First-principles data

| Formula | Space group | Theory | Volume [Å³ per atom] |
|---|---|---|---|
| ordered OsGa2.5Al0.5 | Cmm2 | DFT (r2SCAN) | 17.8 |
| scandium zirconium carbide ScZr2C3 | C2/m | DFT (r2SCAN) | 13.0 |